Calculated properties

Calculations on Heusler Ir₂MnGa with DFT-r2SCAN yield a density of 15.25 g/cm³, an energy above competing phases of -15 meV/atom, a cohesive energy of 5.58 eV/atom and a states at Fermi level of 0.43 per eV per atom. Calculations on LaMoN₃ (P31c, #159) with DFT-r2SCAN yield a volume of 14 Å³ per atom. With PBEsol+DMFT at 600 K with a fixed double counting, paramagnetic, we obtain for YCo2Cu2Al (Cmmm) (double counting: fixed, bands: pbesol, kelvin: 600) a paramagnet's gap by DMFT of 0.0 eV, a mass enhancement by DMFT of 1.73, an electronic heat capacity coefficient γ by DMFT, per formula unit of 31.8 mJ/(mol K²), a paramagnet's largest lasting local moment along one axis by DMFT of 0.49 μB and a largest instantaneous local moment along one axis by DMFT of 1.47 μB. Calculations on Tl₂MoO₆ (C2/c, #15) with DFT-r2SCAN yield a volume of 14 Å³ per atom.